alpha-AlF₃ (01-12), 6-fold coordinated site, reaction Al(acnac)* + F* + Hacnac(g) → Al(acnac)2* + HF(g) (acnac = 4-iminopent-2-en-2-olate) at a top Al atom (originally bonded to 6 F), 1.92 nm² surface cell by RPBE//r2SCAN+rVV10 (remark: not checked against measurements; a state may be metastable) → reaction energy for uptake of the ligand 1.54 eV
fluorinated monoclinic ZrO₂(-111) surface at a F coverage of 18.0 nm⁻², reaction ZrH* + F* + H2(g) → ZrH2* + HF(g) at a top Zr atom (originally bonded to 6 F; already out on the surface, 6.4 Å from its lattice site), for a reconstructed variant of the surface, lateral cell area 1.33 nm² by HSE06-D3(BJ)//r2SCAN+rVV10 (remark: not checked against measurements; includes a rearrangement of the surface; the surface has many rebuilt forms, and lower ones may exist; the surface is metastable, as it has a lower form) → reaction energy for uptake of the ligand 1.60 eV
GaF₃(01-12) slab with one more GaF₃ unit, reaction Ga* + F* + Ga(NMe2)3(g) → Ga(NMe2)* + GaF(NMe2)2(g) at the added Ga atom (originally bonded to 6 F), 2.01 nm² surface cell by rev-vdW-DF2//r2SCAN+rVV10 (remark: not checked against measurements; a state may be metastable) → reaction energy for uptake of the ligand -1.14 eV
β-ZrF₄(100) with one extra ZrF₄ unit, reaction ZrI* + F* + HI(g) → ZrI2* + HF(g) at the added Zr atom (originally bonded to 6 F), 1.54 nm² surface cell by rev-vdW-DF2//r2SCAN+rVV10 (remark: not checked against measurements) → reaction energy for uptake of the ligand 0.40 eV
bare (0001) surface of α-Al₂O₃, reaction AlCl3(NMe3)* + NMe3(g) → AlCl3(NMe3)2* at a top Al atom (originally bonded to 3 O), 1.37 nm² surface cell by HSE06-D3(BJ)//r2SCAN+rVV10 (remark: not checked against measurements; a state may be metastable) → reaction energy for uptake of the ligand -0.23 eV
ZrF₄ (amorphous), reaction Zr(C2H5)* + F* + C2H6(g) → Zr(C2H5)2* + HF(g) at a top Zr atom (originally bonded to 6 F), 1.39 nm² surface cell by r2SCAN+rVV10 (remark: not checked against measurements; one site of one small amorphous model) → reaction energy for uptake of the ligand 2.63 eV